Simulation summary

DFT (r2SCAN) run on Hg1 Mg1 Te2 (space group I-42d, No. 122) finished: ΔHf = -0.62 eV per atom
DFT (LDA) run on Ag2 Al5 Cu5 (space group P3m1, No. 156) finished: mean density of states in a window of roughly ±0.4 eV centred on EF = 0.318 states/eV per atom
PET-OMat-S+D3(BJ) (machine-learned potential) run on Co3 Ir1 P4 Sb4 (space group P1, No. 1) finished: Hill shear modulus = 89.44 GPa, Young's modulus (Voigt–Reuss–Hill average) = 222.2 GPa, Γ-point frequency of the computational cell's topmost phonon branch = 454.4 cm-1, IrSbP–CoSbP mixing energy (P21/c endmembers as reference) = 17.57 meV/atom, VRH Poisson's ratio = 0.242, longitudinal wave velocity of the polycrystalline aggregate = 5.669 km/s
r2SCAN+SOC run on Ir1 La3 Pt1(001) surface (space group C2/m, No. 12), 9.4 Å slab finished: work function φ = 2.59 eV
DFT (r2SCAN) run on Pt1 Ta5(100) surface (space group Cmmm, No. 65), 10.0 Å slab finished: theoretical electronic band gap = 0.00 eV
r2SCAN+D3(BJ)-ATM run on Ca4PdN2 (space group Cmcm) (remark: doubtful) finished: ε(0) = 24.1
DFT (r2SCAN) run on Al5 Ga2 In1 N8 (space group Pmm2, No. 25), neutral nitrogen-site vacancy (V_N) (site 2 of 6), cell size N_atoms = 32 finished: average outward relaxation of the first-neighbor shell around the defect = 0.006 Å, largest host-atom relaxation distance = 0.268 Å
HISS+SOC run on In1 Pt2 Sb1 Sr1 (space group P2_1/m, No. 11) finished: mean density of states in a window of roughly ±0.2 eV centred on EF = 0.412 states/eV per atom
hybrid DFT (HSE06) run on Co1 Sn2, film, in (100) orientation,, thickness of about 13 Å, with substitution of the outermost Sn by Sc finished: work function φ = 2.66 eV
DFT (r2SCAN) run on Al1 B1 Ga1 N3 (space group Cc, No. 9), neutral boron on the aluminum site (B_Al), cell size N_atoms = 36 finished: theoretical largest energy gap near the Fermi level = 4.168 eV, theoretical energy gap between occupied and unoccupied states = 4.168 eV
HSE06+D3 run on In1 Se3 Sn1 (space group P-31m, No. 162) finished: theoretical electronic band gap = 0.87 eV
mBEEF run on In1 Pd4 Pt2(100) surface (space group C2/m, No. 12), 8.6 Å slab (remark: doubtful: it includes the strain energy of another functional's geometry) finished: surface energy per unit area = 1.69 J/m2